{"compound": "FeNi₆Pd", "space_group": "P4/mmm", "method": "r2SCAN", "absorption of a small sphere in water (400 to 700 nm) [μm²/μm³]": 13, "absorption of a small sphere in water (700 to 1350 nm) [μm²/μm³]": 3.6}
{"compound": "Ni31Si12", "space_group": "P321", "method": "r2SCAN", "formation energy [eV/atom]": -0.47, "observed": "formation enthalpy = -1850 kJ/mol"}